Simulation summary

[r2SCAN] PrZr6Sb7O24 (P1): incompressibility = 74 GPa
[r2SCAN+rVV10] Ag₈Cu₈Zn₈Sn₇OsSe₃₂ (No. 82): incompressibility = 63 GPa